r2SCAN ΔSCF gives an In atom (neighbours O at 2.15, 2.16, 2.22, 2.33, 2.38 and 2.63 Å; H at 1.82 Å; nearest metal Ga at 3.12 Å; 1.82 Å from the defect) at an O vacancy holding one H (charge +1; as H on metal; the missing O was bonded to 2 In and 1 Ga; nearest metals In at 2.0 Å, In at 2.1 Å, Ga at 2.8 Å, In at 3.1 Å and Ga at 3.2 Å) in amorphous In-Ga oxide (In:Ga = 2:1) (remark: not checked against measurements; a learned potential made the glass; includes a lasting rearrangement of the glass; without the cell's charged background, about 0.2 eV higher per unit of positive charge) an In 3d BE shift vs. mean In BE of the defect-free film of -0.30 eV.